Relaxed structures from a DFT study of interstitial C near the interface of amorphous Al2O3 on amorphous InGaZnO4

They can include metastable forms and reference structures, such as a clean host or a free molecule. Learned potentials proposed many of the starting structures, and made any amorphous part.

A periodic cell (Al52CGa20In20O158Zn20, charge +2), relaxed in r2SCAN:
271
Lattice="11 0 0 0 11 0 0 0 25.6374" pbc="T T T"
O 7.553 9.47 0.242
O 0.27 9.912 0.22
Ga 8.294 3.724 0.31
In 2.567 3.952 0.501
Zn 6.966 0.251 0.738
Zn 3.562 0.553 0.707
O 5.674 7.178 0.655
In 9.399 9.095 1.039
Ga 5.691 5.297 1.063
O 8.945 5.316 1.071
In 3.561 7.497 1.121
O 5.853 3.243 1.177
In 10.922 6.139 1.154
O 1.382 7.719 1.163
O 3.838 5.368 1.367
O 9.102 2.661 1.621
O 0.408 0.972 1.736
O 3.113 2.206 1.693
Zn 0.008 2.911 1.658
O 3.294 9.891 1.71
Zn 1.424 9.656 1.826
O 0.919 4.522 2.185
O 5.794 0.315 2.413
O 8.722 10.641 2.416
O 9.615 7.541 2.525
Ga 5.736 2.154 2.578
O 6.389 5.598 2.855
Zn 8.419 5.821 2.91
Ga 10.298 0.343 3.036
O 4.28 7.735 3.119
Ga 2.836 2.073 3.479
Zn 8.834 2.936 3.499
O 0.325 9.755 3.463
In 4.21 9.93 3.573
O 7.119 2.18 3.822
O 1.047 6.755 3.78
O 4.58 2.75 3.925
Zn 4.957 4.763 3.932
Ga 1.324 4.918 3.986
Ga 10.69 7.991 3.955
In 7.316 10.97 4.111
O 9.374 4.609 4.241
O 1.558 3.056 4.284
Zn 2.874 7.154 4.324
In 6.028 7.381 4.286
O 10.05 1.497 4.447
O 2.898 0.5 4.458
O 3.193 5.216 4.608
O 5.956 9.454 4.56
O 7.916 6.966 5
Zn 1.447 10.154 5.026
O 2.91 8.915 5.121
O 8.703 10.085 5.424
Ga 5.827 2.552 5.469
O 6.2 4.374 5.507
Zn 0.151 2.94 5.599
O 10.641 8.194 5.755
In 8.316 5.073 5.942
O 6.685 1.02 5.967
O 0.874 4.939 5.983
O 5.008 6.914 6.115
In 9.686 0.577 6.413
Zn 2.936 0.999 6.532
In 2.826 4.158 6.464
O 4.266 2.49 6.612
In 8.646 8.294 6.56
Zn 0.32 6.626 6.716
O 0.689 10.8 6.677
In 3.888 8.431 6.913
O 1.617 2.461 7.035
O 9.771 2.657 6.987
Zn 5.69 5.481 7.303
O 4.174 10.571 7.265
O 9.421 6.393 7.378
O 1.753 7.824 7.587
In 6.412 10.913 7.659
O 7.459 4.489 7.773
O 7.049 8.899 7.782
Ga 0.778 9.408 7.872
O 4.079 4.6 8.13
O 8.463 0.508 8.155
In 8.108 2.631 8.508
Ga 4.447 2.748 8.562
In 0.271 2.95 8.594
O 10.089 9.201 8.644
O 6.112 1.946 8.687
Zn 8.564 5.588 8.987
O 4.21 8.509 9.014
O 5.976 6.24 9.197
Ga 3.914 10.435 9.154
O 1.977 9.921 9.283
O 3.422 1.308 9.358
O 9.551 3.886 9.546
Zn 2.343 7.918 9.571
In 6.305 8.262 9.634
O 10.934 1.224 9.682
O 1.852 3.752 9.726
O 5.747 10.461 9.807
In 9.345 10.997 10.014
Zn 1.646 0.59 10.137
Ga 4.709 5.336 10.146
Ga 9.94 8.025 10.095
O 8.333 7.121 10.215
O 0.526 7.165 10.21
O 4.587 3.494 10.45
Zn 6.158 1.333 10.592
O 8.105 1.617 10.606
O 3.192 6.452 10.595
In 1.308 5.408 10.829
Ga 2.95 2.914 11.066
O 9.747 9.421 11.354
In 9.321 3.016 11.609
O 2.113 1.463 11.773
O 0.066 4.103 11.88
O 5.363 5.923 11.912
Zn 7.447 6.309 11.868
Ga 4.231 7.49 11.947
O 3.346 9.264 11.851
O 5.92 8.459 11.972
O 5.17 1.133 12.212
O 7.92 4.475 12.172
Zn 5.037 10.245 12.343
O 2.6 4.317 12.475
O 10.112 1.3 12.76
Ga 0.912 1.146 13.12
Ga 9.774 8.855 13.121
O 8.303 7.645 13.248
Al 1.052 3.989 13.288
Ga 2.246 8.992 13.326
Zn 4.234 5.017 13.373
O 0.518 8.074 13.4
O 3.279 7.191 13.484
Ga 5.791 1.928 13.707
O 5.613 3.746 13.793
Al 7.415 4.045 13.809
O 7.637 2.226 13.893
Ga 6.714 8.387 13.856
O 1.44 10.623 13.916
O 0.185 5.385 14.127
O 6.268 10.152 14.085
O 1.155 2.59 14.24
O 9.481 3.99 14.22
C 9.892 5.138 14.472
O 9.491 9.92 14.565
In 9.173 1.035 14.717
Al 0.606 7.02 14.826
O 7.298 5.466 14.914
O 3.007 9.114 15.086
O 5.647 7.549 15.21
Al 3.664 7.43 15.335
O 5.256 1.359 15.408
O 4.107 5.606 15.381
Al 8.753 6.361 15.713
O 1.995 6.638 15.716
Al 1.905 10.381 15.696
Al 6.176 10.861 15.709
O 10.277 7.368 15.841
O 3.019 3.347 15.89
Al 5.787 5.621 15.872
O 10.433 1.978 16.144
Al 1.308 2.503 16.083
O 8.079 8.138 16.131
Al 2.507 4.993 16.232
Al 9.721 9.033 16.154
O 7.839 0.199 16.258
O 2.147 0.975 16.302
Al 4.55 2.675 16.449
O 0.392 9.727 16.413
O 0.671 4.199 16.536
O 5.749 3.982 16.729
O 5.498 9.671 16.79
Al 9.84 3.497 16.888
Al 6.493 8.125 16.917
O 8.873 5.045 16.998
O 8.088 2.721 17.25
O 3.912 7.628 17.3
O 6.555 6.307 17.384
Al 7.285 4.255 17.581
O 2.691 10.12 17.663
Al 7.901 1.078 17.808
Al 4.166 9.271 17.864
O 4.238 1.861 17.959
O 2.605 5.189 17.968
Al 0.933 9.541 18.106
Al 2.581 0.989 18.186
O 1.448 2.453 18.173
Al 2.738 6.865 18.412
Al 1.125 4.27 18.544
O 1.329 7.892 18.541
O 10.114 9.033 18.531
O 6.464 0.476 18.641
O 10.212 3.393 18.651
O 6.792 8.453 18.677
O 9.351 0.755 18.768
O 0.846 0.124 18.937
Al 10.89 1.742 18.938
O 0.048 5.66 18.866
Al 7.184 6.721 19.121
O 7.483 4.663 19.303
Al 9.419 4.977 19.343
Al 10.658 7.354 19.256
O 8.914 6.752 19.355
Al 5.086 1.437 19.5
O 4.564 9.278 19.63
Al 9.484 10.235 19.689
Al 6.389 9.9 19.791
O 3.32 0.788 19.923
O 3.439 6.742 20.016
O 1.837 4.218 20.334
O 5.934 6.321 20.324
O 5.967 2.743 20.46
O 7.989 10.155 20.527
O 0.44 1.828 20.634
Al 0.998 0.095 20.814
Al 6.13 4.565 20.788
Al 4.859 7.705 20.785
O 5.569 0.283 20.894
O 2.068 9.66 20.862
O 9.769 4.65 21.032
O 0.111 7.392 20.985
Al 3.765 10.368 21.001
Al 2.929 5.425 21.068
O 10.441 10.295 21.126
O 6.234 8.711 21.447
Al 1.329 3.001 21.516
O 4.36 4.521 21.637
Al 6.582 1.609 21.831
Al 1.658 8.104 21.787
Al 0.07 5.738 21.872
O 3.649 8.271 22.034
O 1.849 6.258 22.193
Al 7.588 9.584 22.155
O 8.241 2.309 22.265
O 7.163 4.827 22.3
Al 8.827 4.146 22.44
O 2.695 2.401 22.52
O 1.033 0.324 22.618
O 0.508 3.992 22.68
O 3.886 10.903 22.8
Al 4.136 3.332 22.934
Al 10.598 10.171 22.922
O 6.994 0.076 23.031
O 9.046 9.045 23.03
O 5.6 2.355 23.146
O 9.8 5.906 23.151
Al 2.488 0.812 23.349
O 0.739 8.754 23.29
O 5.008 6.424 23.589
Al 6.561 5.745 23.704
Al 4.147 7.906 23.664
Al 9.274 7.43 23.796
Al 5.362 10.82 23.788
Al 8.688 1.679 23.88
O 9.995 0.514 24.205
O 9.316 3.508 24.205
O 7.569 7.138 24.212
O 5.372 9.109 24.265
Al 0.095 3.954 24.351
O 4.055 3.462 24.703
O 2.843 8.064 24.814
O 2.163 0.55 25.017
Al 5.718 2.64 25.032
Al 1.046 8.366 25.031
O 6.682 4.586 25.082
O 7.506 1.944 25.205
O 1 5.17 25.225
Al 6.557 8.206 25.215
O 5.215 0.8 25.279
O 10.252 7.654 25.266
O 0.597 2.596 25.363
Al 0.443 0.756 25.501

A periodic cell (Al52CGa20In20O158Zn20, charge +2), relaxed in r2SCAN:
271
Lattice="11 0 0 0 11 0 0 0 25.6374" pbc="T T T"
O 7.572 9.485 0.235
O 0.277 9.928 0.239
Ga 8.293 3.758 0.319
In 2.575 3.972 0.499
O 5.686 7.181 0.627
Zn 6.979 0.264 0.727
Zn 3.56 0.563 0.711
Ga 5.697 5.307 1.069
O 8.963 5.345 1.075
In 3.576 7.522 1.094
O 1.396 7.734 1.149
In 9.414 9.105 1.056
O 5.877 3.253 1.176
In 10.945 6.16 1.171
O 3.845 5.391 1.347
O 9.104 2.681 1.607
O 3.338 9.843 1.625
O 0.42 0.992 1.745
O 3.112 2.234 1.655
Zn 0.01 2.922 1.657
Zn 1.462 9.666 1.836
O 0.935 4.517 2.186
O 5.821 0.325 2.381
O 8.761 10.65 2.427
O 9.648 7.566 2.54
Ga 5.778 2.16 2.579
O 6.408 5.595 2.85
Zn 8.451 5.844 2.926
Ga 10.337 0.343 3.06
O 4.31 7.727 3.088
Ga 2.854 2.08 3.447
Zn 8.85 2.93 3.494
O 0.374 9.77 3.476
In 4.268 9.924 3.506
O 1.054 6.758 3.75
O 7.15 2.163 3.823
O 4.598 2.759 3.9
Zn 4.973 4.765 3.943
Ga 1.342 4.918 3.981
Ga 10.733 8.023 3.975
In 7.353 10.975 4.115
O 2.949 0.448 4.238
O 9.385 4.6 4.237
O 1.615 3.057 4.324
Zn 2.882 7.168 4.277
In 6.058 7.373 4.255
O 10.087 1.512 4.458
O 6.015 9.435 4.496
O 3.206 5.236 4.599
O 7.95 6.958 4.976
Zn 1.583 10.258 4.979
O 2.953 8.91 5.085
O 8.753 10.105 5.431
Ga 5.764 2.514 5.477
O 6.188 4.332 5.51
Zn 0.143 2.974 5.613
O 10.67 8.205 5.782
O 6.621 0.981 5.941
O 0.864 4.936 5.936
In 8.305 5.057 5.926
O 5.071 6.894 6.088
In 9.753 0.584 6.429
In 2.815 4.132 6.426
O 4.202 2.446 6.605
In 8.658 8.303 6.554
Zn 0.301 6.586 6.709
O 0.804 10.825 6.665
In 3.912 8.382 6.872
Zn 2.808 0.986 6.965
O 9.769 2.658 7.013
O 1.551 2.528 7.097
Zn 5.693 5.45 7.284
O 4.176 10.486 7.262
O 9.408 6.378 7.357
O 1.795 7.752 7.502
In 6.367 10.897 7.648
Ga 0.794 9.323 7.75
O 7.462 4.462 7.755
O 7.05 8.897 7.782
O 8.434 0.497 8.111
O 4.066 4.589 8.104
In 8.11 2.617 8.494
O 10.082 9.17 8.502
Ga 4.426 2.735 8.556
O 6.1 1.933 8.664
In 0.263 3.019 8.681
Zn 8.56 5.559 8.963
O 4.208 8.412 9.004
O 3.325 1.22 9.114
O 5.958 6.183 9.175
O 1.945 9.818 9.228
Ga 3.884 10.315 9.159
Zn 2.304 7.775 9.475
O 10.926 1.2 9.624
O 9.515 3.886 9.595
In 6.307 8.204 9.607
O 1.853 3.849 9.774
O 5.69 10.452 9.822
In 9.335 10.973 9.927
O 0.457 7.035 9.996
Ga 9.929 7.984 9.952
Zn 1.621 0.509 10.068
Ga 4.638 5.294 10.078
O 8.312 7.099 10.164
O 4.534 3.432 10.407
Zn 6.152 1.34 10.558
O 8.109 1.588 10.592
O 3.16 6.412 10.626
In 1.183 5.412 11.006
Ga 2.872 2.929 11.121
O 9.747 9.389 11.206
In 9.359 2.899 11.642
O 2.192 1.322 11.689
Zn 7.504 6.249 11.841
O 3.36 9.334 11.771
O 0.243 3.593 11.886
O 5.407 5.907 11.851
Ga 4.222 7.496 11.861
O 5.89 8.478 11.894
O 5.276 1.2 12.238
Zn 5.021 10.312 12.246
O 8.231 4.537 12.358
O 2.77 4.057 12.607
O 10.127 1.139 12.809
Ga 0.962 1.163 13.047
O 0.886 5.786 13.012
Ga 9.767 8.867 12.971
O 8.271 7.699 13.115
Zn 4.361 4.921 13.244
O 0.543 8.32 13.348
Ga 2.312 9.106 13.293
Al 1.075 4.045 13.359
O 3.376 7.334 13.455
Ga 5.925 1.999 13.713
Ga 6.678 8.416 13.7
O 5.822 3.829 13.865
Al 7.634 4.071 13.926
O 7.789 2.255 13.951
O 6.234 10.163 14.035
O 1.534 10.7 13.964
O 1.19 2.508 14.272
Al 0.691 6.848 14.339
O 9.452 9.825 14.497
In 9.244 0.922 14.754
O 9.553 3.951 14.984
C 10.799 4.268 14.951
O 7.492 5.482 15.023
O 3.084 9.149 15.099
O 5.822 7.567 15.208
O 4.212 5.667 15.306
Al 3.666 7.462 15.263
O 5.27 1.412 15.383
O 10.237 7.042 15.361
O 1.956 6.557 15.518
Al 1.935 10.337 15.713
Al 6.127 10.863 15.654
Al 5.882 5.68 15.828
O 2.987 3.383 15.903
Al 9.899 8.8 15.869
Al 8.717 6.345 16.024
Al 1.335 2.409 16.08
Al 2.722 5.084 16.137
O 7.776 0.21 16.218
O 0.343 4.181 16.166
O 2.2 0.928 16.345
O 10.453 1.819 16.32
Al 4.542 2.689 16.449
O 8.32 8.091 16.387
O 0.424 9.555 16.395
O 5.7 4.05 16.749
O 5.516 9.651 16.773
Al 9.625 3.357 16.888
Al 6.617 8.186 16.921
O 8.858 5.028 17.237
O 7.961 2.695 17.297
O 3.87 7.571 17.253
O 6.627 6.341 17.38
Al 7.194 4.251 17.68
O 2.691 10.065 17.681
Al 7.848 1.011 17.799
Al 4.173 9.213 17.834
O 2.468 5.184 17.864
O 4.228 1.883 17.966
O 1.433 2.553 18.046
Al 0.924 9.503 18.138
Al 2.58 0.968 18.187
Al 2.719 6.835 18.407
O 6.42 0.443 18.649
O 10.196 3.376 18.612
O 1.331 7.848 18.558
Al 1.154 4.255 18.726
O 6.796 8.472 18.698
O 10.21 9.03 18.713
O 9.312 0.73 18.756
Al 10.863 1.722 18.825
O 0.873 0.17 18.856
O 0.061 5.641 18.895
Al 7.19 6.754 19.164
Al 9.401 4.967 19.301
Al 10.667 7.354 19.326
O 7.436 4.659 19.374
O 8.919 6.752 19.376
Al 5.068 1.43 19.513
O 4.543 9.249 19.616
Al 9.458 10.243 19.727
Al 6.361 9.9 19.817
O 3.294 0.787 19.919
O 3.445 6.687 19.994
O 5.926 6.333 20.335
O 1.895 4.197 20.382
O 0.477 1.875 20.524
O 5.954 2.73 20.468
O 7.961 10.17 20.55
Al 0.995 0.141 20.777
Al 6.128 4.565 20.812
Al 4.847 7.704 20.78
O 2.025 9.671 20.838
O 5.532 0.272 20.898
O 9.769 4.651 21.012
O 0.103 7.388 21.04
Al 3.739 10.35 21
Al 2.954 5.435 21.127
O 10.425 10.392 21.141
O 6.217 8.713 21.448
Al 1.325 2.966 21.549
O 4.381 4.522 21.655
Al 6.584 1.597 21.839
Al 1.639 8.127 21.81
Al 0.061 5.732 21.896
O 3.625 8.289 22.008
O 1.849 6.264 22.213
Al 7.574 9.58 22.174
O 8.243 2.309 22.266
O 7.165 4.833 22.31
Al 8.827 4.151 22.43
O 2.714 2.416 22.533
O 1.033 0.415 22.575
O 0.496 3.985 22.68
O 3.866 10.892 22.797
Al 4.156 3.334 22.95
Al 10.598 10.228 22.922
O 6.973 0.073 23.024
O 9.055 9.06 23.017
O 5.608 2.35 23.149
O 9.788 5.91 23.154
O 0.751 8.826 23.292
Al 2.49 0.825 23.352
O 5.011 6.445 23.53
Al 4.149 7.923 23.645
Al 6.562 5.765 23.705
Al 9.277 7.446 23.795
Al 5.347 10.831 23.787
Al 8.703 1.709 23.891
O 10.005 0.533 24.204
O 9.313 3.522 24.203
O 7.568 7.165 24.193
O 5.372 9.118 24.257
Al 0.09 3.959 24.361
O 4.076 3.484 24.706
O 2.835 8.059 24.778
O 2.156 0.547 25.011
Al 5.725 2.641 25.041
Al 1.048 8.395 25.033
O 6.693 4.61 25.083
O 7.509 1.949 25.201
O 0.999 5.177 25.224
Al 6.568 8.228 25.213
O 5.206 0.812 25.27
O 10.265 7.672 25.255
O 0.593 2.599 25.358
Al 0.448 0.766 25.521

A periodic cell (Al52CGa20In20O158Zn20, charge +1, net moment 1 μB), relaxed in r2SCAN:
271
Lattice="11 0 0 0 11 0 0 0 25.6374" pbc="T T T"
O 7.577 9.479 0.248
O 0.295 9.923 0.246
Ga 8.303 3.749 0.321
In 2.582 3.964 0.492
Zn 6.967 0.257 0.714
Zn 3.569 0.558 0.711
O 5.708 7.179 0.66
Ga 5.703 5.299 1.078
O 8.967 5.334 1.094
In 3.587 7.515 1.099
In 9.422 9.105 1.064
O 5.865 3.243 1.18
In 10.947 6.155 1.189
O 1.403 7.726 1.163
O 3.849 5.384 1.346
O 9.104 2.671 1.616
O 3.349 9.83 1.619
O 3.104 2.231 1.654
Zn 0.009 2.914 1.653
O 0.423 0.986 1.75
Zn 1.473 9.66 1.847
O 0.928 4.505 2.204
O 5.825 0.314 2.379
O 8.778 10.634 2.451
Ga 5.789 2.148 2.585
O 9.643 7.561 2.555
O 6.403 5.576 2.868
Zn 8.448 5.834 2.943
Ga 10.351 0.336 3.075
O 4.304 7.714 3.101
Ga 2.845 2.069 3.445
Zn 8.851 2.917 3.504
O 0.384 9.759 3.49
In 4.274 9.911 3.503
O 7.156 2.14 3.83
O 1.047 6.75 3.757
O 4.593 2.736 3.9
Zn 4.967 4.744 3.958
Ga 1.337 4.907 3.991
Ga 10.729 8.018 3.988
In 7.36 10.961 4.125
O 2.933 0.42 4.194
O 9.367 4.586 4.258
Zn 2.873 7.159 4.285
In 6.046 7.354 4.276
O 1.625 3.045 4.356
O 10.094 1.5 4.477
O 6.021 9.419 4.49
O 3.2 5.228 4.604
O 7.937 6.941 4.999
Zn 1.593 10.252 4.999
O 2.954 8.897 5.102
Ga 5.724 2.487 5.495
O 6.166 4.298 5.525
O 8.748 10.101 5.465
Zn 0.121 2.975 5.63
O 10.656 8.189 5.796
O 6.58 0.95 5.939
O 0.845 4.931 5.933
In 8.28 5.035 5.947
O 5.062 6.882 6.114
In 2.79 4.108 6.426
In 9.751 0.583 6.463
O 4.155 2.408 6.607
In 8.648 8.288 6.579
Zn 0.281 6.571 6.729
O 0.804 10.807 6.686
In 3.89 8.364 6.896
Zn 2.749 0.975 7.039
O 9.725 2.665 7.016
O 1.503 2.532 7.132
Zn 5.658 5.438 7.325
O 4.143 10.471 7.288
O 9.392 6.355 7.379
O 1.77 7.734 7.532
In 6.342 10.874 7.655
O 7.423 4.467 7.775
O 7.026 8.87 7.794
Ga 0.774 9.308 7.782
O 8.404 0.481 8.122
O 4.031 4.569 8.089
In 8.068 2.605 8.498
O 10.066 9.143 8.533
Ga 4.399 2.737 8.559
O 6.063 1.916 8.659
In 0.223 3.042 8.725
Zn 8.524 5.557 8.993
O 4.189 8.394 9.02
O 3.299 1.212 9.139
O 5.934 6.16 9.231
Ga 3.864 10.298 9.188
O 1.928 9.804 9.254
Zn 2.29 7.758 9.508
O 10.895 1.166 9.557
O 9.448 3.864 9.607
In 6.288 8.19 9.632
O 1.808 3.862 9.812
O 5.68 10.428 9.822
Ga 9.919 7.984 10.013
In 9.297 10.975 9.957
Zn 1.576 0.495 10.082
O 0.451 7.039 10.081
Ga 4.654 5.283 10.196
O 8.296 7.097 10.199
O 4.516 3.419 10.409
Zn 6.106 1.32 10.564
O 8.055 1.579 10.593
O 3.157 6.415 10.664
Ga 2.85 2.917 11.119
In 1.217 5.437 11.113
O 9.701 9.4 11.245
O 2.098 1.346 11.685
In 9.261 2.915 11.672
O 3.354 9.317 11.785
O 0.111 3.725 11.899
O 5.358 5.889 11.938
Zn 7.474 6.284 11.902
Ga 4.21 7.489 11.921
O 5.896 8.45 11.927
O 5.133 1.161 12.191
Zn 5.022 10.268 12.281
O 8.087 4.521 12.363
O 2.688 4.051 12.576
O 10.088 1.193 12.8
Ga 9.763 8.907 13.032
Ga 0.918 1.19 13.087
O 0.994 5.786 13.18
O 8.271 7.71 13.181
O 0.545 8.328 13.298
Ga 2.301 9.125 13.314
Al 0.974 4.041 13.391
Zn 4.189 4.972 13.387
O 3.349 7.338 13.504
Ga 5.765 1.942 13.684
O 7.623 2.191 13.819
Ga 6.665 8.41 13.769
O 5.633 3.769 13.858
Al 7.406 4.023 13.898
O 1.519 10.727 13.964
O 6.222 10.167 14.053
O 1.114 2.559 14.285
Al 0.692 6.93 14.416
C 10.16 4.528 14.535
O 9.452 9.921 14.518
In 9.198 1.04 14.761
O 9.328 3.657 14.811
O 7.39 5.482 14.965
O 3.062 9.183 15.111
O 5.758 7.57 15.233
Al 3.612 7.469 15.335
O 5.226 1.391 15.392
O 4.109 5.668 15.369
O 10.25 7.238 15.372
O 1.916 6.675 15.633
Al 1.925 10.397 15.722
Al 6.141 10.886 15.676
Al 8.759 6.361 15.823
O 3.011 3.394 15.887
Al 5.802 5.69 15.864
Al 9.841 8.914 15.936
Al 1.32 2.498 16.097
O 7.788 0.265 16.227
Al 2.451 5.045 16.18
O 2.179 0.986 16.346
O 10.476 1.871 16.327
O 8.249 8.1 16.308
Al 4.544 2.725 16.439
O 0.625 4.214 16.428
O 0.41 9.64 16.412
O 5.753 4.036 16.72
O 5.535 9.68 16.794
Al 9.816 3.476 16.871
Al 6.584 8.169 16.93
O 8.911 5.083 17.087
O 8.075 2.754 17.271
O 3.895 7.633 17.281
O 6.589 6.336 17.398
Al 7.278 4.296 17.599
O 2.699 10.12 17.684
Al 7.896 1.092 17.8
Al 4.18 9.272 17.847
O 2.557 5.215 17.924
O 4.259 1.905 17.96
Al 0.932 9.537 18.135
Al 2.596 1.014 18.189
O 1.476 2.51 18.158
Al 2.744 6.871 18.41
O 10.235 3.424 18.639
Al 1.126 4.291 18.582
O 1.354 7.896 18.583
O 6.469 0.488 18.652
O 6.806 8.477 18.702
O 10.191 9.044 18.673
O 9.336 0.768 18.78
O 0.865 0.158 18.915
Al 10.894 1.752 18.867
O 0.062 5.691 18.891
Al 7.203 6.751 19.148
O 7.483 4.684 19.324
Al 9.43 4.998 19.332
Al 10.676 7.383 19.322
O 8.926 6.773 19.4
Al 5.1 1.461 19.497
O 4.567 9.29 19.627
Al 9.482 10.265 19.719
Al 6.391 9.925 19.802
O 3.334 0.816 19.917
O 3.466 6.733 20.004
O 1.853 4.239 20.346
O 5.951 6.343 20.344
O 5.986 2.756 20.467
O 7.984 10.177 20.549
O 0.45 1.861 20.589
Al 0.991 0.134 20.806
Al 6.149 4.581 20.793
Al 4.865 7.723 20.78
O 5.567 0.301 20.898
O 2.064 9.694 20.874
O 9.783 4.663 21.033
O 0.121 7.406 21.042
Al 3.766 10.394 20.991
Al 2.949 5.441 21.079
O 10.434 10.354 21.155
Al 1.333 3.007 21.512
O 6.23 8.729 21.462
O 4.381 4.535 21.636
Al 6.596 1.615 21.834
Al 1.669 8.129 21.811
Al 0.087 5.742 21.891
O 3.648 8.275 22.03
O 1.871 6.267 22.207
Al 7.593 9.59 22.169
O 8.257 2.313 22.273
O 7.18 4.836 22.309
Al 8.842 4.15 22.438
O 2.713 2.42 22.513
O 1.034 0.381 22.613
O 0.518 3.995 22.687
O 3.885 10.91 22.797
Al 4.155 3.345 22.93
Al 10.608 10.205 22.936
O 6.994 0.081 23.037
O 9.059 9.057 23.037
O 5.617 2.369 23.145
O 9.819 5.911 23.17
Al 2.497 0.834 23.348
O 0.756 8.799 23.307
O 5.026 6.43 23.589
Al 6.579 5.755 23.712
Al 4.16 7.908 23.657
Al 9.293 7.442 23.805
Al 5.362 10.822 23.784
Al 8.704 1.696 23.893
O 10.003 0.522 24.223
O 9.322 3.52 24.212
O 7.586 7.15 24.211
O 5.38 9.113 24.272
Al 0.099 3.965 24.359
O 4.074 3.479 24.695
O 2.846 8.049 24.793
O 2.171 0.561 25.013
Al 5.726 2.644 25.033
Al 1.059 8.383 25.044
O 6.703 4.599 25.093
O 7.512 1.949 25.205
O 1.003 5.175 25.243
Al 6.577 8.216 25.221
O 5.214 0.811 25.265
O 10.268 7.668 25.276
O 0.595 2.6 25.362
Al 0.457 0.763 25.518
